Computed values

Compound & Space group & System & Method & Remark & Result & experiment \\
\hline
Hf3 S6 Se2 Zr1 & Pm & (001) plane strained biaxially by +4.5% & r2SCAN+rVV10 & - & conduction-band effective mass 0.66 m0 & - \\
C & R-3m & - & PBE+rVV10L & without LO-TO splitting & highest phonon wavenumber at q = 0 (without LO–TO splitting) 1575 cm⁻¹ & C (diamond, Fd-3m): highest zone-centre phonon = 1332 cm⁻¹ (single crystal, Raman) \\
Se4 Sn1 W1 & P2/m & - & LDA & - & heat of formation -0.28 eV atom⁻¹ & - \\
Ge1 O8 Si3 & C2 & - & rigid-ion Morse (force field) & - & atomic volume 14.5 Å3/atom & - \\
alpha-B & R-3m & - & HSE06 & - & calculated lowest direct band-gap energy E_dir 2.502 eV & B (amorphous): smallest direct gap = 1.38 eV (film, from spectral dependence of imaginary permittivity, optical constants) \\
rock-salt LaP & Fm-3m & - & PBEsol & - & density 5.271 g cm⁻³; avg. NN distance rNN 2.991 Å; unit-cell edge length a 5.982 Å; average nearest-neighbor distance at the 6-coordinate P site 2.991 Å & density = 5.157 g/cm³ (X-ray), a = 6.02 Å (cubic) \\
C5 Sn1 & P3m1 & - & PBEsol & - & N(E) within ~0.2 eV of EF 0.157 states/eV per atom & - \\
WMoSe4 & - & sheet & PBEsol & - & CBM depth below vacuum 5.08 eV & - \\
Mo1 S6 W1 & Pmma & - & PBE & - & N(E) within ~0.4 eV of EF 0.281 states/eV per atom & - \\
Ba2 Fe1 Nb1 O6 & P4/mmm & - & HSEsol & not the ground state & calculated band gap 0.00 eV & - \\
Bi3 In5 & R3m & - & PET-OMAD-S (machine-learned potential) & - & atomic volume 28.8 Å3/atom & - \\
Al8 Cu3 Pt1 & C222 & (100) plane strained biaxially by -1% & PBEsol & - & unit-cell edge length a 4.946 Å; unit cell dimension b 8.397 Å; unit-cell edge length c 8.507 Å; density 5.654 g cm⁻³; avg. NN distance rNN 2.528 Å; shortest center-to-vertex distance in the Cu coordination polyhedron 2.473 Å & - \\